Computed values

[optB88-vdW//rev-vdW-DF2] reaction TiCpCl2* → TiCl2* + (Cp)* on Si/Ti-terminated Ti5Si3(0001) (remark: this method puts whole depositions too far uphill; the program warned about an electronic state; an adsorbate's ring lies on the surface, and has nearly left its metal): reaction energy with each species adsorbed separately = 0.18 eV
[r2SCAN+rVV10//rev-vdW-DF2] SiH2Cl2* ⟶ SiHCl2* + H* on a 7.6 nm⁻² Si-precovered, Si-terminated IrSi(011) surface (b < a < c), A = 1.57 nm² (remark: not checked against measurements; a pose with a barely broken bond is lower; an adsorbed state may be short-lived): reaction energy with each species adsorbed separately = -1.20 eV